Simulation summary

ScPtSn [P63mc] was studied in HSE12, where its calculated E_gap equals 0.0 eV. Within optB88-vdW, the (10-11) facet of Sn6V6Hf [P6/mmm] (slab thickness = 12.4 Å) is found to have a density of states within about 0.2 eV of the Fermi energy of 0.710 states/eV per atom. Within GGA-PBEsol, neutral Ni on the Co site (Ni_{Co}) in NiCoLa [P-6m2] (supercell of 24 atoms) is found to have an avg. 1NN radial relaxation around the defect (+ outward, − inward) of 0.019 angstrom and a largest host-atom relaxation distance of 0.019 angstrom. PtPdZn4 [C2/m] was studied in PET-OMat-S (machine-learned potential), where its atomic volume equals 15 Å^3/atom.